Simulation summary

| Formula | System | Functional | Remark | Result |
|---|---|---|---|---|
| amorphous SiO2 with 4.1 OH per nm² | reaction O-H* + O-SiH2I* → (O)2SiH2* + HI (later ligand exchange; following O-H* + SiH2I2 → O-SiH2I* + HI; the grafted Si is bonded to one O of the surface), 1.45 nm² cell | HSE06-D3(BJ)//r2SCAN+rVV10 | r2SCAN+rVV10 missed its lab check on barriers; one patch of a glass that a learned potential made | activation energy 0.73 eV; E_b,rev referenced to the adsorbed products 0.76 eV |
| Cl-terminated Si(001)-2×1 (except at the reaction site) | reaction AsH2C(CH3)3(g) → AsHC(CH3)3* + H* (dissociative adsorption) at the two atoms of one dimer (bare Si and bare Si), 2.36 nm² cell | HSE06-D3(BJ)//r2SCAN+rVV10 | r2SCAN+rVV10 missed its lab check on barriers | E_act (adsorbed reactants → TS) 0.80 eV; relative energy of the TS (separated reactants = 0) -1.23 eV; reverse barrier height 1.42 eV |